r2SCAN run on Al2Ca3N4 [C2/c] finished: formation energy per atom = -1.33 eV atom⁻¹
r2SCAN+rVV10 run on Y2TeS2 [Immm] finished: bulk elastic modulus = 52 GPa
PBEsol+DMFT at 600 K with a fixed double counting, paramagnetic run on TiSe5 [Cmcm] finished: DMFT-calculated electronic gap of the paramagnet = 0.0 eV, maximum DMFT instantaneous local moment √⟨m_z²⟩ = 1.51 Bohr magnetons, maximum persistent local magnetic moment along one axis in the paramagnetic state (DMFT) = 0.01 Bohr magnetons
r2SCAN run on GaMg3N [Pm-3m] finished: net spin moment = 0.00 μ_B/atom
r2SCAN+rVV10 run on Sc3AsTe3 [P21/m], (100) surface finished: surface energy = 0.47 J/m^2
r2SCAN run on NiFeSi [Pnma] finished: maximum magnetic moment on an individual atom = 2.32 Bohr magnetons, magnetisation μ0M = 0.00 T, modulus of the electron spin polarization P(EF) = 0.00 %, energetic preference for ferromagnetism over the lowest-lying alternative ordering = -17 meV per magnetic atom
r2SCAN run on GdAuTe2 [P3m1] finished: formation energy per atom = -0.97 eV atom⁻¹
r2SCAN+rVV10 run on OsBr2F2 [Cmmm] finished: bulk elastic modulus = 25 GPa